Simulation summary

r2SCAN gives niobium on the silicon site in 4H-silicon carbide in P63mc (4H structure, k site of the Si sublattice, charge-neutral defect, 1 unpaired spin) (remark: rough, as its electronic state depends on the k-points) an off-centre shift of niobium relative to the lattice site of 0.14 angstrom.